Calculated properties

CdMgPt2Al (I-4m2) by HSE06 -> ΔHf -0.68 eV/atom
Ta2NbWMo2 (Cmmm) by PBEsol -> ΔHf -0.14 eV/atom
rhombohedral Al₂Mg₃O₆ (R3m, No. 160) by PBEsol -> ΔHf -2.78 eV/atom
tetragonal ZnAuAg₂Ba (I4mm, No. 107) by vdW-DF-cx (remark: doubtful: it includes the strain energy of another functional's geometry) -> ΔHf -0.31 eV/atom
tetragonal ordered LiCl₀.₅I₀.₅ (I4̄2d, No. 122) by r2SCAN+D3(BJ) (remark: doubtful: it includes the strain energy of another functional's geometry) -> ΔHf -1.83 eV/atom
monoclinic Sc₃S₄ (C2/m, No. 12) by WC (remark: doubtful: it includes the strain energy of another functional's geometry) -> ΔHf -2.15 eV/atom
tetragonal BiHfMg (P4/nmm, No. 129) by PBEsol -> ΔHf -0.29 eV/atom
monoclinic MgPbSSe (C2/m, No. 12) by SevenNet-0 (machine-learned potential) -> ΔHf -0.90 eV/atom
wurtzite-derived BeSiN₂ by SevenNet-0 (machine-learned potential) -> ΔHf -1.28 eV/atom
monoclinic ordered LiInS₁.₅Se₀.₅ (C2, No. 5) by r2SCAN+SOC -> ΔHf -1.13 eV/atom
Mg3HgS4 (P-43m) by PET-OMAD-S (machine-learned potential) -> ΔHf -1.11 eV/atom
monoclinic Lu₃K₃Se₂S₄ (C2/m, No. 12) by PBEsol -> ΔHf -1.79 eV/atom